Sr₂Ta₅Fe₄Co₂Sb₅S₂ in I4̄m2 was studied in r²SCAN, where its magnetic moment equals 0.0 μ_B/atom.
Zr2NbBeB5 in Amm2 was studied in r²SCAN, where its magnetic moment equals 0.0 μ_B/atom.
Ag₂HgCl₄ in Cmmm was studied in r2SCAN+rVV10, where its magnetic moment equals 0.0 μ_B/atom.
Within r2SCAN+rVV10, Ga₂TeSe in P6₃mc is found to have a magnetic moment of 0.0 μ_B/atom.